Calculated properties

As measured, Fe2C (phase not stated) has a formation enthalpy of 4.93 kcal/mol, or 0.0713 eV/atom (298 K). We ran SevenNet-l3i5 (machine-learned potential) on Fe2C [#140] and found that its formation energy per atom is 0.2 eV atom⁻¹.
We ran r²SCAN on LaIr2Al2 [I4/mmm] and found that its formation energy per atom is -0.9 eV atom⁻¹.
When MgBeZn2O4 [#121] is calculated with SevenNet-l3i5 (machine-learned potential), the formation energy per atom is -2.0 eV atom⁻¹.
When SrHfCu4Al2 [#187] is calculated with MACE-MPA-0 (machine-learned potential), the formation energy per atom is -0.2 eV atom⁻¹.
We ran GGA-PBEsol on WTaAl6 [#12] and found that its formation energy per atom is -0.2 eV atom⁻¹.
We ran HSE on Hf2NbAl [P4/mmm] (remark: doubtful: it includes the strain energy of another functional's geometry) and found that its formation energy per atom is -0.2 eV atom⁻¹.
In experiments on KN3 (I4/mcm), the formation enthalpy is -1.4 kJ/mol, or -0.00363 eV/atom (298 K). We ran r²SCAN on tetragonal KN3 [I4/mcm] and found that its formation energy per atom is -0.2 eV atom⁻¹.
We ran GGA-PBEsol on TlPS2Se2 [#1] and found that its formation energy per atom is -0.2 eV atom⁻¹.
We ran GGA-PBEsol on InGa2AlSb4 [I-4] and found that its formation energy per atom is -0.1 eV atom⁻¹.
When Cd5SSe3Te [#160] is calculated with r2SCAN+rVV10 (remark: doubtful: it includes the strain energy of another functional's geometry), the formation energy per atom is -0.7 eV atom⁻¹.
We ran LDA on CsAgC2 [P4/mmm] and found that its formation energy per atom is 0.5 eV atom⁻¹.
We ran GGA-PBEsol on Pd7Zn [I4/mmm] and found that its formation energy per atom is -0.2 eV atom⁻¹.
In experiments on LiNO2 (phase not stated), the formation enthalpy is -372.4 kJ/mol (298 K). We ran AM05 on LiNO2 [#44] and found that its formation energy per atom is -1.1 eV atom⁻¹.
When SnTiO3 [#11] is calculated with GGA-PBEsol, the formation energy per atom is -2.4 eV atom⁻¹.
When Ga4AlP2As3 [#160] is calculated with LDA (remark: doubtful: it includes the strain energy of another functional's geometry), the formation energy per atom is -0.4 eV atom⁻¹.
We ran HSE06+D3(BJ) on V2SSe2Te [#156] and found that its formation energy per atom is -0.8 eV atom⁻¹.